Simulation summary

a-InGaZnO$_4$ at a low density of 5.53 g/cm³, O atom (bonded to 1 In and 2 Ga at 1.88 to 2.18 Å), quenched structure 6, no defects / r2SCAN with semicore states (remark: such values missed their lab check; a learned potential made the glass) / NQCC C_Q for ¹⁷O: 3.97 MHz